Computed values

When the reaction O-H* + Y(MeCp)3 → O-Y(MeCp)2* + MeCpH (Y(MeCp)3 = tris(methylcyclopentadienyl)yttrium) on a-HfO2 with an OH site density of 6.7 sites/nm² (1.19 nm² cell, gas at 10 Pa) is calculated with transition-state theory on optB88-vdW//r²SCAN+rVV10 (remark: r2SCAN+rVV10 missed its lab check on sticking probabilities; a lower path may exist; one patch of a glass that a learned potential made), the log10(k_−1/s⁻¹) for the reverse step at 250 °C is 9.5 and the log10 of the reaction probability at 250 °C is 0.0.

We ran transition-state theory on rev-vdW-DF2//r²SCAN+rVV10 on the reaction Si2Cl6 → Si(SiCl3)Cl2* + Cl* at a full inhibitor layer of butanethiol (bound by BuSH → C4H9S* + ½ H2; 6.1 per nm²), less one molecule per cell, on clean W(110) (1.48 nm² cell, gas at 10 Pa) (remark: not checked against measurements; from a constrained structure, not a true saddle; other bonds change too; the reference layer relaxed to a lower form; the top may be a constrained point on the way into the layer; with estimated vibrations) and found that its log10(k_−1/s⁻¹) for the reverse step at 400 °C is 7.4.